Computed values

Al8CoZr2 (P4/mmm) by OFR2 → ΔE_f -0.51 eV atom⁻¹
Sc3Zr (P4/mmm) by DFT (r2SCAN) → ΔE_f 0.04 eV atom⁻¹